First-principles data

According to r²SCAN+rVV10//rev-vdW-DF2, Pd5Al (Pnma) (remark: counts from a falsely ferromagnetic state of an element) has an enthalpy of formation at 298 K (harmonic approximation) of -0.457 eV atom⁻¹.

According to harmonic transition-state theory on rev-vdW-DF2, the reaction Mo((CH3)3CN)(N(CH3)2)* → Mo(N(CH3)2)* + (CH3)3CN* on Si-terminated Mo5Si3(110) (remark: this method missed its lab check on barriers; a ligand is bound by another atom than usual; no saddle was found on the path) has a log10 kf(200 °C) in s⁻¹ of 10.4, a log10 kf(300 °C) in s⁻¹ of 11.4 and a log10 kf(400 °C) in s⁻¹ of 12.0.

At the r²SCAN-D4//ωB97X-D3(BJ) level, the gas-phase dissociative ionization e⁻ + HfMe3 → HfMe2⁺ + CH3 + 2 e⁻ (remark: not checked against measurements) shows a thermochemical reaction threshold ΔE(0 K) of 9.34 eV.

At the RPBE//r²SCAN+rVV10 level, the reaction CH3* → CH2* + H* (decomposition of an adsorbed fragment; the group's H moves to a surface C atom that is bonded to its site) at two bonded surface atoms (Si-CH3 and bare C) on otherwise H-covered 4H-SiC(11-20) (surface cell area 1.07 nm²) (remark: r2SCAN+rVV10 missed its lab check on barriers) shows an Ea of 1.86 eV and a reverse barrier height Eb,rev of 1.75 eV.

At the r²SCAN + spin-orbit coupling + Boltzmann transport with a constant mean free path level, CaCu5-type SrCu5 (P6/mmm) (r2SCAN structure) (remark: not checked against measurements) shows a transverse orbital magnetoresistance ratio averaged over three axes for field times mean free path of 100 T nm of 2.6 %, a transverse orbital magnetoresistance ratio averaged over three axes for field times mean free path of 1000 T nm of 55 %, an orbital magnetoresistance with field parallel to current (average of three axes, B times mean free path = 100 T nm) of 1.2 % and an orbital magnetoresistance with field parallel to current (average of three axes, B times mean free path = 1000 T nm) of 21 %.

According to r²SCAN+rVV10, a shorted metal-ferroelectric-metal structure of Pca2_1 Hf0.5Zr0.5O2(001) with Mo(110) as top and bottom electrodes (6 cation planes thick, ordered alloy, bcc Mo strained to fit the film, abrupt single-domain model, polarization counted from cubic fluorite, planes counted from the interface that the polarization points away from) (remark: not checked against measurements) has an average Bader charge of the cations in cation plane 1 of 2.45 e, an average Bader charge of the cations in cation plane 2 of 2.67 e, an average Bader charge of the cations in cation plane 3 of 2.67 e, an average Bader charge of the cations in cation plane 4 of 2.67 e, an average Bader charge of the cations in cation plane 5 of 2.66 e and an average Bader charge of the cations in cation plane 6 of 2.27 e.

At the vdW-DF2 level, enol-Hacac adsorbed on clean RuAl(110) (adsorbed as the whole molecule, 1.00 per square nanometre) (remark: the same calculation in r2SCAN+rVV10 missed its lab check) shows an adsorption energy E_ads (negative = exothermic) of -0.46 eV.

At the r²SCAN+rVV10//rev-vdW-DF2 level, an adlayer of TiCp on Al-terminated γ-TiAl(110) (1.37 nm² surface supercell) (remark: not checked against measurements; the energy of spin polarization is rev-vdW-DF2's; the slab's lower magnetic state isn't used) shows an adlayer formation energy per adsorbate at 0.7/nm², with bulk Ti, gaseous CH4 and gaseous H2 as reference states of 4.36 eV, an adlayer formation energy per adsorbate at 2.2/nm², with bulk Ti, gaseous CH4 and gaseous H2 as reference states of 4.32 eV, an adlayer formation energy per adsorbate at 2.9/nm², with bulk Ti, gaseous CH4 and gaseous H2 as reference states of 4.29 eV, an adlayer formation energy per adsorbate at 3.7/nm², with bulk Ti, gaseous CH4 and gaseous H2 as reference states of 4.69 eV and an adlayer formation energy per adsorbate at 4.4/nm², with bulk Ti, gaseous CH4 and gaseous H2 as reference states of 5.03 eV.

According to r2SCAN meta-GGA, a suspended (100)-oriented film, 0.72 nm in thickness, of Cu (copper) (Fm-3m, no. 225) (thickness 4 ML, temperature 300 K, current direction [011]) (remark: not checked against measurements) has a conductance per unit width in the ballistic limit of 11.3 G₀/nm, a Sharvin conductance per unit area of 1.23 ×10¹⁵ S/m², a per-area ballistic conductance ratio (G/A)/(G/A)_bulk of 1.04 and a conductivity normalised by its bulk value at the same constant τ of 0.932.

At the PBEsol ΔSCF on r²SCAN+rVV10 geometries level, a Ti atom (bonded to 4 Cl, and to O of the surface) of intact adsorbed TiCl4 on TiN(111), with a full layer of O in the places of the next N, and H on one O in three (coverage 1.08 per nm²) (remark: not checked against measurements; an idealized termination; less sure for a transition metal in a compound) shows a shift in Ti 2p3/2 core ionisation energy (binding energy plus adsorbate-free surface work function) relative to titanium attached to 4 Cl in TiCl4 gas of -4.99 eV.

At the PBEsol ΔSCF on r²SCAN+rVV10 geometries level, an Al atom (in C3H9AlNO; bonded to O and N, and to 2 N of the surface) of the adsorbed product of the step N-AlMe(OiPr)* + NH3 → N-Al(NH2)(OiPr)* + CH4 (earlier: AlMe2(OiPr) monomer binds at N-H and loses Me as CH4) on AlN(10-10) with one NH2 on each surface Al atom and one H on each surface N atom (coverage = 1.08/nm2) (remark: its lab check passed, but had no case like this; the product may have lower forms) shows an Al 2p3/2 binding energy shift relative to the substrate peak of 0.29 eV.

At the rev-vdW-DF2//r²SCAN+rVV10 level, the reaction Ru(tmm)(CO)3 → C7H5O3Ru* + H* (by C-H scission; Ru(tmm)(CO)3 = tricarbonyl(trimethylenemethane)ruthenium) at a full inhibitor layer of ethanol (bound by EtOH → C2H5O* + ½ H2; 4.2 per nm²) on clean platinum (111) surface (1.67 nm² surface unit cell) (remark: not checked against measurements; the reference layer relaxed to a lower form) shows an apparent activation energy relative to the separated reactants of 1.59 eV, a ΔE‡ (from the adsorbed state) of 1.97 eV, a change in transition-state energy on inhibition, inhibited minus uninhibited, most favourable site on each surface of 3.92 eV and a reaction energy with the products still adsorbed, referenced to the separated reactants of 1.10 eV.

According to PBEsol ΔSCF on r²SCAN geometries, the point defect Ru_Ga in wurtzite gallium nitride (charge +1, atom: Ga with 4 N at 1.93 to 1.98 Å, 3.2 Å from the defect) (remark: such values missed their lab check, which had only other elements) has a Ga 2p core-level shift relative to the perfect crystal of 0.38 eV.

According to RPBE-D3//r²SCAN+rVV10, Me2AlCl on H-terminated Ge(110) (one H per top-layer Ge atom) (adsorbed as the whole molecule, 0.74 per square nanometre) (remark: not checked against measurements; counts from the monomer, though the vapour can be largely dimers) has an adsorption energy E_ads (negative = exothermic) of -0.53 eV.

According to r²SCAN+rVV10, an isolated slab of 5 cation layers cleaved from bulk Fm-3m fluorite CeO2 parallel to (110) (before adsorption) (remark: not checked against measurements) has a layer-resolved ECoN averaged over both slab faces, cation layer 1 from the surface of 5.9, a layer-resolved ECoN averaged over both slab faces, cation layer 2 from the surface of 7.9 and a layer-resolved ECoN averaged over both slab faces, cation layer 3 from the surface of 8.0.

At the PBE0-D3(BJ)//ωB97X-D3(BJ) level, the gas-phase dissociative ionization e⁻ + TaF4Cl → TaF4 + Cl⁺ + 2 e⁻ (remark: not checked against measurements) shows a thermochemical reaction threshold ΔE(0 K) of 17.22 eV.

According to HSE06 + one-dimensional multiphonon theory, the point defect Fe_Hf in monoclinic hafnia (net spin moment: 6 μB for charge +2, 5 μB for charge +1) (remark: the same atoms are lower as another defect; the spin is unsure; the host also self-traps holes; such values missed their lab check badly, and real capture can be far faster) has a hole-capture cross section of the +1 charge state at 300 K, direct multiphonon process of 1e-19 cm², a hole-capture cross section of the +1 charge state at 150 K, direct multiphonon process of 1.1e-21 cm², a hole-capture cross section of the +1 charge state at 450 K, direct multiphonon process of 8.4e-19 cm², a direct multiphonon hole capture coefficient at 300 K for the defect in charge state +1 of 6.7e-13 cm³/s and an Ea of the hole-capture cross-section σp(T) around 300 K (initial charge state q = +1) of 0.15 eV.

According to HSE06-D3(BJ)//r²SCAN+rVV10 with a CCSD(T) cluster correction, the etch step (*N)2(*NH)Si(OH) + HF(g) → (*N)2SiF(OH)···*NH2 (HF adding across the Si-N back bond (to *NH)) on β-Si3N4(0001) with surface group densities of 6.0 nm⁻² for OH and 6.0 nm⁻² for NH (1.50 nm² supercell) (remark: not checked against measurements; the surface is metastable, as it has a lower form) has a ΔE_ads prior to reaction (< 0 when bound) of -0.46 eV and a reaction energy from separated reactants to product of 0.52 eV.

At the r²SCAN on PBEsol geometries level, randomly distributed O interstitials in Al3Ti (titanium trialuminide) (I4/mmm, no. 139) (D0₂₂ structure, 3.1 defects per 100 lattice sites) shows a N(EF) of 0.42 states/(eV atom).

According to DFT-LDA, the non-polar Pbcn phase of HfO2 with 3.12% of the cations replaced by La and 3.12% by Nb (zero external stress, random alloy modelled by one Hf30LaNbO64 SQS) (remark: not checked against measurements) has a theoretical band gap (counting any defect levels) of 3.65 eV.

According to HSE06 on r²SCAN geometries, an In atom (bonded to 5 O; 3.84 Å from the defect) at an O vacancy (charge +2; the missing O was bonded to 3 In; nearest metals In at 2.2 Å, In at 2.2 Å, In at 2.8 Å, In at 3.3 Å and In at 3.6 Å) in amorphous In-Zn-O with In:Zn = 2:1 (remark: such values missed their lab check, which had only other elements; a learned potential made the glass; includes a lasting rearrangement of the glass) has an indium-115 quadrupolar coupling C_Q of 323 MHz.

According to optB88-vdW//rev-vdW-DF2, SiH3SiH2 adsorbed on Si-terminated C54-TiSi2(111) (remark: the same calculation in rev-vdW-DF2 missed its lab check) has a ΔEf [SiH4(g)/H2(g) reference] of -0.48 eV.

According to harmonic transition-state theory on rev-vdW-DF2, H atom transfer from adsorbed CH3NH to the Si-terminated (112) surface of tetragonal WSi2, leaving CH2NH* (remark: this method missed its lab check on barriers) has a log10 kf(200 °C) in s⁻¹ of 0.0, a log10 kf(300 °C) in s⁻¹ of 2.0, a log10 kf(400 °C) in s⁻¹ of 3.5 and a log10 of the site-normalized backward rate constant in s⁻¹ at unit coverages, 300 °C of 4.5.

According to rev-vdW-DF2//r²SCAN+rVV10, the ligand transfer F* + Sn(acac)2 → acac* + SnF(acac), which hands acac to a top In atom (originally bonded to 3 O and 3 F) on fluorinated bixbyite In2O3(111), with 3.4 F per nm² (1.78 nm² cell) (remark: r2SCAN+rVV10 missed its lab check on barriers; a higher saddle may lie on the way; a lower path may exist; the barrier may be largely the molecule's release from another site; the product has a lower form) has an overall barrier including desorption (largest rise from any state to a later one) of 1.41 eV.